Calculated properties

## Si dangling bond (backed by two C and one N) with added NH2 near the interface of nitrided SiO2 on 4H-SiC(11-20), 0.7 Å deep in the 4H-SiC, measured from interface 1
r2SCAN results
remark: one site in one model; shallow levels aren't counted; a lower structure may be missing; its depth differs with its charge
stable charge across the gap of 4H-SiC: 0.00 e

## InGaZnO$_{4}$ quenched into the amorphous state at 3 K ps⁻¹, O atom (bonded to 1 Ga and 3 Zn at 1.82 to 2.11 Å), sample 6, generated by quenching, no defect introduced
r2SCAN with semicore states results
remark: such values missed their lab check; a learned potential made the glass; the sign means little, as η is near 1
quadrupole coupling C_Q of ¹⁷O: -2.43 MHz

## quartz (SiO$_{2}$) [P3$_{2}$21, No. 154], silicon vacancy defect complexed with a sulfur atom occupying an oxygen lattice site (v$_{Si}$–S$_{O}$), charge +1, spin 1/2, about C1 symmetry, nucleus: O with 1 S at 1.59 Å and 1 Si at 1.66 Å, 1.59 Å from the atom with the most spin
DD-PBE0 on HSE06 geometries results
remark: this charge is never the stable one
isotropic ¹⁷O hyperfine coupling a: -2.96 MHz
axial ¹⁷O hyperfine coupling b (A∥ = a + 2b): -10.7 MHz
quadrupole coupling eQVzz/h of ¹⁷O: -9.24 MHz
net spin on the atom (in its Voronoi cell): 0.053 electrons

## hydroxylated m-HfO$_{2}$($\bar{1}$11) with 2.3 terminal and 2.3 bridging OH groups per nm², band of the torsion of OH bonded to Hf (mixed with the motion of the slab's own bonds; one mode per cell) at the reacting site before the step O-H* + SiCl4 → O-SiCl3* + HCl, slab model with a cell area of 1.3 nm²
PBEsol results
remark: not checked against measurements; less sure, as it couples to atoms that were held
infrared intensity (per cell, field normal to the surface): 29 km/mol

## 2L InS with parallel GaSe-type layers, sliding AbbA BccB → AbbA CaaC, stacking notation starts at the bottom, capitals mark anions
LDA results
remark: not checked against measurements
energy of a shear domain wall (Frenkel-Kontorova model): 0.718 eV/nm
energy of a tensile domain wall (Frenkel-Kontorova model): 1.213 eV/nm
width of a tensile domain wall (Frenkel-Kontorova model): 5.47 nm

## Ru(0001), with a quarter layer of O in hcp hollows (2×2), band of the symmetric In-C stretch of CH3 bonded to In (one mode per cell) at the reacting site after the step InMe3 → InMe2* + Me*, 1.0 nm² cell
PBEsol results
remark: such values missed their lab check in r2SCAN+rVV10; another conformer than in r2SCAN+rVV10; the product may have lower forms
harmonic wavenumber: 476 cm-1

## HfF$_{4}$* + SiH$_{3}$* → HfF$_{3}$* + SiH$_{3}$F* on Si-terminated HfSi(210), indexed in the b < c < a setting
r2SCAN+rVV10//rev-vdW-DF2 results
remark: this method puts whole depositions too far uphill
reaction energy (each species adsorbed separately): 0.78 eV

## hexagonal GeO$_{2}$, iron atom occupying a germanium lattice site (Fe$_{Ge}$)
HSE06 results
remark: this method missed its lab check on levels
classical barrier to nonradiative capture (electron capture at charge 0): 0.64 eV
emission peak if radiative (electron capture at charge 0): 1.85 eV

## reaction Ir(C2H4)2(Cp)* → Ir(cyclo[CCHCHCHCH])(C2H4)2* + H* on Ir(111) precovered with 5.0 O per nm², periodic surface cell of 1.61 square nanometres
RPBE//rev-vdW-DF2 results
remark: the barrier may be too low, as DFT didn't follow the whole path; no saddle, as the path falls straight to the products; the reactant is unbound in this method, so this means little
energy of the proposed path's top above the adsorbed reactant: 0.68 eV

## GeH4 adsorbed on Si(111), with one Cl on each top Si atom, coverage 0.87 per nm², intact
ωB97M-V//r2SCAN+rVV10 results
remark: not checked against measurements
adsorption energy (negative if bound): -0.17 eV

## clean GaAs(001) with the c(4×4)β reconstruction, reaction Sb2(g) → Sb2* (adsorption of a growth species), 1.28 nm² simulation cell
r2SCAN+rVV10 results
remark: not checked against measurements; a bond of the slab itself opens; includes a rearrangement of the surface
adsorption energy (negative if bound): -1.98 eV

## BiSbTe3 [P2/m], Er on Bi's site, an ordered alloy
HSE06 results
distance from the Er atom to its nearest neighbour, Te (charge 0): 3.06 Å
displacement of the Er atom from the lattice site (charge 0): 0.16 Å

## silicon dangling bond with two O back-bonds and one Si back-bond near the SiO$_{2}$/Si(111) interface, 1.4 Å into the amorphous SiO2 from interface 1, total charge 0, reaction: Si• + NH3 → Si-NH2 + H
HISS + transition-state theory with a kT/h prefactor results
remark: one path at one site in one model; the bonds that change differ from those named; the released atom ends up bonded, not free; only one step of a longer route, starting from an intermediate; not checked against measurements
log10 of the zero-point-corrected reverse rate per second (at 125 °C): 8.1
log10 of the zero-point-corrected reverse rate per second (at 400 °C): 10.3

## clean CoSi$_{2}$(111) surface with Si–Co–Si trilayer termination, C atom (bonded to H, 2 C and Ni; one of 6 alike) of intact adsorbed NiCp2, coverage = 0.91/nm2
PBEsol ΔSCF on r2SCAN+rVV10 geometries results
remark: not checked against measurements; partly dissociated, with a bond stretched by over 18%
core-level C 1s binding-energy shift (relative to C bonded to 4 H in gaseous CH4, after adding the adsorbate-free surface's work function): -1.27 eV

## 4H-SiC, carbon vacancy defect complexed with a germanium atom occupying a silicon lattice site (v$_{C}$–Ge$_{Si}$), Si_h–C_k site pair, total magnetization 1 μ_B (q = -1) and 0 μ_B (q = -2)
DD-r2SCAN results
transition level above valence band (-1/-2): 2.92 eV
transition level below conduction band (-1/-2): 0.59 eV

## tetragonal HfSiO$_{4}$ [I4$_{1}$/amd, No. 141], hydrogen at an interstitial site complexed with a phosphorus atom occupying a silicon lattice site (H$_{i}$–P$_{Si}$), charge -1, spin 1/2, about C1 symmetry, nucleus: Hf with 8 O at 2.09 to 2.33 Å, 3.76 Å from the atom with the most spin
HSE06 results
remark: this charge is never the stable one; the isotropic part lacks core polarization
principal ¹⁷⁷Hf hyperfine value (smallest in size): 11.8 MHz
principal ¹⁷⁷Hf hyperfine value (middle in size): 12.2 MHz
principal ¹⁷⁷Hf hyperfine value (largest in size): 16.5 MHz

## beta-Ga$_{2}$O$_{3}$, selenium atom occupying an oxygen lattice site (Se$_{O}$), oxygen site having 3 gallium neighbours, mean distance 1.91 Å, excess of spin-up over spin-down worth 1 μB at charge +1 and 0 μB at charge 0
r2SCAN results
remark: one charge is never the lowest (negative U)
mass-weighted displacement ΔQ between the charge states (+1/0): 2.82 amu^½ Å
largest displacement of an atom between the charge states (+1/0): 0.20 Å

## reaction Ti(CH3CH(CH3)O)* → TiO* + CH3CHCH3* on N/Ti-terminated TiN(100)
RPBE//rev-vdW-DF2 results
remark: this method puts whole depositions too far uphill
reaction energy (each species adsorbed separately): -0.55 eV